Simulation summary

With B3LYP-D4/C-PCM, we obtain for the first transition state in the aqueous cleavage of the Si-O bond of Si(OSi(OH)3)2(OH)-OSi(OH)3 (a cluster model of SiO2) by F⁻ (3 further explicit waters, etchant at 1 mol/L, associative path; at this point: Si-F forms) a silicon–oxygen separation along the bond to the leaving group of 1.640 Å, an imaginary-mode frequency ν_i (magnitude) of 166 1/cm, a silicon–fluorine separation along the forming bond of 2.140 Å and a ∠(incoming group···central atom–leaving group) of 83 degrees.

With B3LYP-D4/C-PCM, we obtain for the first transition state in the aqueous cleavage of the Si-O bond of Si(CH3)2F-OSiH3 (a cluster model of a low-k organosilicate) by acid hydrolysis with H3O⁺ (3 further explicit waters, etchant at 1 mol/L, associative path; at this point: Si-O forms and 2 H transfers) a silicon–oxygen separation along the bond to the leaving group of 1.865 Å, an imaginary-mode frequency ν_i (magnitude) of 252 1/cm, a silicon–oxygen separation along the forming bond of 2.059 Å and a ∠(incoming group···central atom–leaving group) of 171 degrees.

Calculations on the first intermediate in the aqueous cleavage of the Si-O bond of SiF3-OSiH3 (a cluster model of SiO2) by F⁻ with NH4⁺ (3 further explicit waters, etchant at 1 mol/L, its parts already together, associative path; at this point: adduct) with B3LYP-D4/C-PCM yield a silicon–oxygen separation along the bond to the leaving group of 1.657 Å.

Calculations on the protonolysis reaction SiH2Cl2(g) + CH3CH(CH3)OH(g) → SiHCl2OCH(CH3)2(g) + H2(g) with ωB97X-D3(BJ) yield a Si–O internuclear separation for the new bond in the first-listed product of 1.61 Å, a BO_Mayer(Si–O) of the new bond in product 1 of 1.27, a charge on Si in the first product from Hirshfeld population analysis of 0.41 e, a newly formed H–H bond length in the second product of 0.76 Å and a Mayer BO (new H-H bond, product 2) of 1.00.

With B3LYP-D4/C-PCM, we obtain for TS1 for Si–O bond cleavage in Si(OH)3-OSiH3 (SiO2 cluster model) by aqueous HF2⁻ (4 further explicit waters, etchant at 1 mol/L, associative path; at this point: Si-F forms and H transfer) a silicon–oxygen separation along the bond to the leaving group of 1.673 Å, an imaginary-mode frequency ν_i (magnitude) of 160 1/cm, a silicon–fluorine separation along the forming bond of 2.170 Å and a ∠(incoming group···central atom–leaving group) of 177 degrees.

With B3LYP-D4/C-PCM, we obtain for the second transition state in the aqueous cleavage of the Si-O bond of Si(OH)2F-OSi(OH)3 (a cluster model of SiO2) by HF with H3PO4 (3 further explicit waters, etchant at 1 mol/L, its parts already together, associative path; at this point: H transfer) a silicon–oxygen separation along the bond to the leaving group of 1.902 Å and an imaginary-mode frequency ν_i (magnitude) of 356 1/cm.

With B3LYP-D4/C-PCM, we obtain for the second transition state (TS2) on the pathway in which HF2⁻ attacks SiF3-OSi(OSiH3)3 (a cluster representing SiO2) in water and breaks its Si–O bond (3 further explicit waters, etchant at 1 mol/L, associative path; at this point: Si-F forms and H transfer) a silicon–oxygen separation along the bond to the leaving group of 1.695 Å, an imaginary-mode frequency ν_i (magnitude) of 43 1/cm, a silicon–fluorine separation along the forming bond of 2.791 Å and a ∠(incoming group···central atom–leaving group) of 78 degrees.

With B3LYP-D4/C-PCM, we obtain for the TS3 structure on the Si–O cleavage pathway of Si(OH)2F-OSiH3 (a molecular model of SiO2) reacting with HF in water (3 further explicit waters, etchant at 1 mol/L, associative path; at this point: Si-O breaks) a silicon–oxygen separation along the bond to the leaving group of 2.235 Å and an imaginary-mode frequency ν_i (magnitude) of 146 1/cm.

With B3LYP-D4/C-PCM, we obtain for aqueous SiH-O at a corner of the cage Si4O6, whose other corners bear H (bond at the dash intact, prior to any attack) a silicon–oxygen separation along the bond to the leaving group of 1.660 Å.

Calculations on the second intermediate in the aqueous cleavage of the Si-O bond of Si(OH)3-OSi(OH)3 (a cluster model of SiO2) by acetic acid (3 further explicit waters, etchant at 1 mol/L, associative path; at this point: adduct) with B3LYP-D4/C-PCM yield a silicon–oxygen separation along the bond to the leaving group of 1.879 Å.

Calculations on the first transition state in the aqueous cleavage of the Si-O bond of SiF3-OSi(NH2)3 (a cluster model of silicon oxynitride) by HF with H3O⁺ (3 further explicit waters, etchant at 1 mol/L, its parts already together, associative path; at this point: Si-F forms and H transfer) with B3LYP-D4/C-PCM yield a silicon–oxygen separation along the bond to the leaving group of 1.587 Å, an imaginary-mode frequency ν_i (magnitude) of 122 1/cm, a silicon–fluorine separation along the forming bond of 2.528 Å and a ∠(incoming group···central atom–leaving group) of 80 degrees.

Calculations on the aqueous Si–O cleavage intermediate of Si(OSiH3)2(OCH3)-OSiH3 (cluster model for SiO2) with HF2⁻ as the attacking species (3 further explicit waters, etchant at 1 mol/L, associative path; at this point: adduct) with B3LYP-D4/C-PCM yield a silicon–oxygen separation along the bond to the leaving group of 1.673 Å, a Si–F bond distance (new bond) of 1.757 Å and an angle between the newly formed bond and the leaving-group bond of 89 degrees.